Calculated properties

compound; case; method; result
intermediate formed when N₂H₄ oxidatively adds to CoCl₂ in the gas phase to afford Co(NH₂)₂Cl₂; quartet, with both the old and the new bonds; ωB97X-D3(BJ); "entropy at 298 K and 1 bar relative to the separated reactants -137.5 J/(mol K); total Hirshfeld charge on the first reactant's atoms -0.36 e; net spin population on the first reactant's atoms 2.87"
pre-reactive complex for gas-phase ligand exchange between HfHI₃ and BH₃ to form HfH₂I₂ and BH₂I; spin-zero state; ωB97X-D3(BJ); "entropy at 298 K and 1 bar relative to the separated reactants -153.5 J/(mol K); Hf-B distance (additional bond between the two reactants) 2.27 Å; Hf-B Mayer bond order (additional bond between the two reactants) 0.63; Hf-H distance (additional bond between the two reactants) 2.09 Å; Hf-H Mayer bond order (additional bond between the two reactants) 0.31; H-B distance (additional bond between the two reactants) 1.26 Å"
the reactant complex of the gas-phase protolysis Hf(OH)3Cl + H2O → Hf(OH)4 + HCl; singlet; ωB97X-D3(BJ); "entropy at 298 K and 1 bar relative to the separated reactants -143.0 J/(mol K); total Hirshfeld charge on the first reactant's atoms -0.17 e"
intermediate of the gas-phase silylation Hf(N(CH3)2)4 + SiH2Cl2 → Hf(N(CH3)2)3(SiHCl2) + HN(CH3)2; on the singlet surface, old Hf-N bond retained and new H-N bond formed, other reacting bonds absent; ωB97X-D3(BJ); "entropy at 298 K and 1 bar relative to the separated reactants -194.7 J/(mol K); Hf-Cl distance (additional bond between the two reactants) 2.64 Å; Hf-Cl Mayer bond order (additional bond between the two reactants) 0.47; Hf-H distance (additional bond between the two reactants) 2.18 Å; Hf-H Mayer bond order (additional bond between the two reactants) 0.24; total Hirshfeld charge on the first reactant's atoms 0.17 e"
the product complex of the gas-phase protolysis AlCl3 + HBr → AlBrCl2 + HCl; singlet; ωB97X-D3(BJ); "entropy at 298 K and 1 bar relative to the separated reactants -112.3 J/(mol K); total Hirshfeld charge on the first reactant's atoms 0.04 e"
pre-reactive complex for gas-phase ligand exchange between W(CH₃)₃Br₂ and Al(CH₃)₃ to form W(CH₃)₄Br and Al(CH₃)₂Br; doublet spin state; ωB97X-D3(BJ); "entropy at 298 K and 1 bar relative to the separated reactants -159.3 J/(mol K); total Hirshfeld charge on the first reactant's atoms 0.26 e; net spin population on the first reactant's atoms 0.99"
MoH₂(O)₂···AlH₂Br product complex formed by gas-phase ligand exchange between MoH(O)₂Br and AlH₃; spin-zero state; ωB97X-D3(BJ); "entropy at 298 K and 1 bar relative to the separated reactants -152.1 J/(mol K); O-Al distance (additional bond between the two reactants) 1.81 Å; O-Al Mayer bond order (additional bond between the two reactants) 0.78; total Hirshfeld charge on the first reactant's atoms -0.02 e"
the reactant complex of the gas-phase abstraction IrCl(CO)3 + CH3 → Ir(CO)3 + CH3Cl; doublet; ωB97X-D3(BJ); "entropy at 298 K and 1 bar relative to the separated reactants -143.8 J/(mol K); Ir-C distance (additional bond between the two reactants) 2.15 Å; Ir-C Mayer bond order (additional bond between the two reactants) 0.82; total Hirshfeld charge on the first reactant's atoms 0.08 e; net spin population on the first reactant's atoms 0.82"
entrance-channel complex for gas-phase formation of Mo(SiH₂I)I₃ from MoI₄ and SiH₂ by insertion; spin multiplicity 3; ωB97X-D3(BJ); "entropy at 298 K and 1 bar relative to the separated reactants -141.5 J/(mol K); Mo-H distance (additional bond between the two reactants) 1.89 Å; Mo-H Mayer bond order (additional bond between the two reactants) 0.35; total Hirshfeld charge on the first reactant's atoms 0.12 e; net spin population on the first reactant's atoms 1.97"
the reactant complex of the gas-phase ligand exchange Co(Me-amd)2 + Zn(C2H5)2 → Co(Me-amd)(C2H5) + Zn(Me-amd)(C2H5); "quartet; Me-amd: N,N'-dimethylacetamidinate"; ωB97X-D3(BJ); "entropy at 298 K and 1 bar relative to the separated reactants -203.3 J/(mol K); total Hirshfeld charge on the first reactant's atoms 0.17 e; net spin population on the first reactant's atoms 3.00"
the reactant complex of the gas-phase protolysis MoI4 + N2H4 → Mo(NH2NH)I3 + HI; triplet; ωB97X-D3(BJ); "entropy at 298 K and 1 bar relative to the separated reactants -173.2 J/(mol K); total Hirshfeld charge on the first reactant's atoms -0.44 e; net spin population on the first reactant's atoms 1.97"
product complex of the gas-phase ligand exchange Ir(Me-amd)(CO)2 + SiH2Cl2 → IrCl(CO)2 + SiH2ClN(C(CH3)(NCH3))(CH3); "singlet; Me-amd: N,N'-dimethylacetamidinate"; ωB97X-D3(BJ); "entropy at 298 K and 1 bar relative to the separated reactants -189.3 J/(mol K); Ir-Si distance (additional bond between the two reactants) 2.97 Å; Ir-Si Mayer bond order (additional bond between the two reactants) 0.26; total Hirshfeld charge on the first reactant's atoms 0.27 e"
the reactant complex of the gas-phase protolysis Ir(Me-amd)(CO)2 + HI → IrI(CO)2 + HMe-amd; "singlet; HMe-amd: N,N'-dimethylacetamidine, Me-amd: N,N'-dimethylacetamidinate"; ωB97X-D3(BJ); "entropy at 298 K and 1 bar relative to the separated reactants -151.8 J/(mol K); Ir-H distance (additional bond between the two reactants) 1.86 Å; Ir-H Mayer bond order (additional bond between the two reactants) 0.33; total Hirshfeld charge on the first reactant's atoms 0.19 e"
reactant complex of the gas-phase ligand exchange Ru(CH2CHCH2)2(cod) + AlCl3 → Ru(CH2CHCH2)(cod)Cl + Al(CH2CHCH2)Cl2; "singlet; cod: 1,5-cyclooctadiene"; ωB97X-D3(BJ); "entropy at 298 K and 1 bar relative to the separated reactants -164.4 J/(mol K); total Hirshfeld charge on the first reactant's atoms 0.33 e"
reactant complex of the gas-phase ligand exchange ScCp2Cl + Al(CH3)3 → Sc(CH3)Cp2 + Al(CH3)2Cl; spin-zero state; ωB97X-D3(BJ); "entropy at 298 K and 1 bar relative to the separated reactants -204.5 J/(mol K); C-Al distance (additional bond between the two reactants) 2.31 Å; C-Al Mayer bond order (additional bond between the two reactants) 0.30; total Hirshfeld charge on the first reactant's atoms 0.07 e"
the reactant complex of the gas-phase oxidative addition Ru(CH3)Cp(CO) + CH3CH2I → Ru(C2H5)(CH3)CpI(CO); singlet; ωB97X-D3(BJ); "entropy at 298 K and 1 bar relative to the separated reactants -181.2 J/(mol K); total Hirshfeld charge on the first reactant's atoms -0.20 e"
an intermediate of the gas-phase ligand exchange BBr3 + AlI3 → BBr2I + AlBrI2; singlet, with both the old and the new bonds; ωB97X-D3(BJ); "entropy at 298 K and 1 bar relative to the separated reactants -165.3 J/(mol K); total Hirshfeld charge on the first reactant's atoms -0.09 e"
reactant complex of the gas-phase ligand exchange TiHCpCl2 + AlH3 → TiH2CpCl + AlH2Cl; spin-zero state; ωB97X-D3(BJ); "entropy at 298 K and 1 bar relative to the separated reactants -162.3 J/(mol K); Ti-Al distance (additional bond between the two reactants) 2.75 Å; Ti-Al Mayer bond order (additional bond between the two reactants) 0.46; H-Al distance (additional bond between the two reactants) 1.69 Å; H-Al Mayer bond order (additional bond between the two reactants) 0.48; total Hirshfeld charge on the first reactant's atoms 0.03 e"
encounter complex in the gas-phase protolytic reaction of Sn(CH₃)₂F₂ with HF yielding Sn(CH₃)F₃ and CH₄; spin-zero state; ωB97X-D3(BJ); "entropy at 298 K and 1 bar relative to the separated reactants -124.1 J/(mol K); total Hirshfeld charge on the first reactant's atoms 0.06 e"
pre-reactive complex for gas-phase ligand exchange between WO(CH₃)F₃ and Al(CH₃)₃ to form WO(CH₃)₂F₂ and Al(CH₃)₂F; spin-zero state; ωB97X-D3(BJ); "entropy at 298 K and 1 bar relative to the separated reactants -177.4 J/(mol K); O-Al distance (additional bond between the two reactants) 2.06 Å; O-Al Mayer bond order (additional bond between the two reactants) 0.35; total Hirshfeld charge on the first reactant's atoms 0.20 e"
encounter complex in the gas-phase protolytic reaction of B(CH₃)₃ with N₂H₄ yielding B(CH₃)₂(NHNH₂) and CH₄; spin-zero state; ωB97X-D3(BJ); "entropy at 298 K and 1 bar relative to the separated reactants -180.0 J/(mol K); total Hirshfeld charge on the first reactant's atoms -0.39 e"
intermediate of the gas-phase protolysis Pt(MeCp)(CH3)3 + HBr → Pt(MeCp)(CH3)2Br + CH4; on the singlet surface, old Pt-C bond retained and new H-C bond formed, other reacting bonds absent; ωB97X-D3(BJ); "entropy at 298 K and 1 bar relative to the separated reactants -142.8 J/(mol K); Pt-H distance (additional bond between the two reactants) 1.90 Å; Pt-H Mayer bond order (additional bond between the two reactants) 0.20; total Hirshfeld charge on the first reactant's atoms 0.61 e"
pre-reactive complex for gas-phase ligand exchange between SiH₃N(CH₃)₂ and BBr₃ to form SiH₂BrN(CH₃)₂ and BHBr₂; spin-zero state; ωB97X-D3(BJ); "entropy at 298 K and 1 bar relative to the separated reactants -196.4 J/(mol K); N-B distance (additional bond between the two reactants) 1.61 Å; N-B Mayer bond order (additional bond between the two reactants) 0.84; total Hirshfeld charge on the first reactant's atoms 0.33 e"
the reactant complex of the gas-phase abstraction IrH(CO)4 + Cl → Ir(CO)4 + HCl; doublet; ωB97X-D3(BJ); "entropy at 298 K and 1 bar relative to the separated reactants -101.3 J/(mol K); Ir-Cl distance (additional bond between the two reactants) 2.47 Å; Ir-Cl Mayer bond order (additional bond between the two reactants) 0.62; total Hirshfeld charge on the first reactant's atoms 0.37 e; net spin population on the first reactant's atoms 0.88"
product complex of the gas-phase protolysis Pt(CH3)3Cp + N2H4 → Pt(NH2NH)(CH3)3 + CpH; spin-zero state; ωB97X-D3(BJ); "entropy at 298 K and 1 bar relative to the separated reactants -191.4 J/(mol K); C-N distance (additional bond between the two reactants) 4.12 Å; C-N Mayer bond order (additional bond between the two reactants) 0.13; total Hirshfeld charge on the first reactant's atoms 0.07 e"
product complex of the gas-phase silylation Rh(EtCp)(cod) + SiH4 → Rh(SiH3)(cod) + EtCpH; "singlet; EtCpH: 1-ethylcyclopentadiene, cod: 1,5-cyclooctadiene"; ωB97X-D3(BJ); "entropy at 298 K and 1 bar relative to the separated reactants -168.0 J/(mol K); C-Si distance (additional bond between the two reactants) 3.07 Å; C-Si Mayer bond order (additional bond between the two reactants) 0.13; total Hirshfeld charge on the first reactant's atoms 0.18 e"
intermediate of the gas-phase ligand exchange Cu(iPr-amd) + Al(N(CH3)2)3 → Cu(N(CH3)2) + Al(N(CH3)2)2(iPr-amd); "singlet, with both the old and the new bonds; iPr-amd: N,N'-diisopropylacetamidinate"; ωB97X-D3(BJ); "entropy at 298 K and 1 bar relative to the separated reactants -225.7 J/(mol K); Cu-N distance (additional bond between the two reactants) 2.13 Å; Cu-N Mayer bond order (additional bond between the two reactants) 0.37; total Hirshfeld charge on the first reactant's atoms 0.23 e"
reactant complex of the gas-phase protolysis NiCp2 + CH3C(O)OH → Ni(CH3C(O)O)Cp + CpH; spin multiplicity 3; ωB97X-D3(BJ); "entropy at 298 K and 1 bar relative to the separated reactants -139.7 J/(mol K); total Hirshfeld charge on the first reactant's atoms 0.01 e; net spin population on the first reactant's atoms 2.00"
the product complex of the gas-phase protolysis Hf(N(CH3)2)3Cp + HCOOH → Hf(N(CH3)2)2(HCOO)Cp + HN(CH3)2; singlet; ωB97X-D3(BJ); "entropy at 298 K and 1 bar relative to the separated reactants -203.7 J/(mol K); total Hirshfeld charge on the first reactant's atoms 0.14 e"
the product complex of the gas-phase ligand exchange Cu(iPr-amd) + TiCl4 → CuCl + Ti(iPr-amd)Cl3; "singlet; iPr-amd: N,N'-diisopropylacetamidinate"; ωB97X-D3(BJ); "entropy at 298 K and 1 bar relative to the separated reactants -181.8 J/(mol K); Cu-Ti distance (additional bond between the two reactants) 2.73 Å; Cu-Ti Mayer bond order (additional bond between the two reactants) 0.17; Cu-Cl distance (additional bond between the two reactants) 2.19 Å; Cu-Cl Mayer bond order (additional bond between the two reactants) 0.55; total Hirshfeld charge on the first reactant's atoms 0.45 e"
reactant complex of the gas-phase ligand exchange Ti(CH3)Cl3 + Al(N(CH3)2)3 → Ti(N(CH3)2)(CH3)Cl2 + Al(N(CH3)2)2Cl; spin-zero state; ωB97X-D3(BJ); "entropy at 298 K and 1 bar relative to the separated reactants -203.2 J/(mol K); C-Al distance (additional bond between the two reactants) 2.04 Å; C-Al Mayer bond order (additional bond between the two reactants) 0.70; total Hirshfeld charge on the first reactant's atoms -0.11 e"
the reactant complex of the gas-phase protolysis SiHCl(OH)2 + H2O → SiH(OH)3 + HCl; singlet; ωB97X-D3(BJ); "entropy at 298 K and 1 bar relative to the separated reactants -135.2 J/(mol K); total Hirshfeld charge on the first reactant's atoms -0.05 e"